Simulation summary

Task: estimate the DFT-r2SCAN result for KPt$_2$Be$_2$ [I4/mmm, #139].
Answer: net magnetic moment 0.00 μB/atom

Q: What does r2SCAN+rVV10 give for SrPbO$_2$ [P2$_1$/m, #11]?
A: The net magnetic moment is 0.00 μB/atom.

Task: estimate the r2SCAN+rVV10 result for CsB$_3$Se$_5$ [P2$_1$2$_1$2$_1$, #19].
Answer: net magnetic moment 0.00 μB/atom

Q: What does DFT (LDA) give for MgPtBi [F$\bar{4}$3m, #216]?
A: The net magnetic moment is 0.00 μB/atom.

Q: What does DFT-r2SCAN give for Ca2FePdH6 [Fm-3m]?
A: The net magnetic moment is 0.00 μB/atom.

Q: What does r2SCAN+rVV10 give for Na$_2$MgIn$_3$Te$_6$ [R$\bar{3}$m, #166]?
A: The net magnetic moment is 0.00 μB/atom.

Q: What does DFT-r2SCAN give for BaCaSn$_2$Te$_2$O$_{12}$ [P312, #149]?
A: The net magnetic moment is 0.00 μB/atom.

Q: What does r2SCAN+U give for Zn$_3$MnO$_4$ [P3m1, #156]?
A: The net magnetic moment is 0.00 μB/atom.